With HSE06 hybrid DFT, we obtain for the C–Mg complex (C_N–Mg_B) in B1 N1 in F-43m, cubic (q = -1, S = 1/2, approximately C_3v symmetry) a spin population summed over all B atoms of 0.03 electrons, a spin population summed over all C atoms of 0.64 electrons, a spin population summed over all Mg atoms of 0.09 electrons and a spin population summed over all N atoms of 0.24 electrons.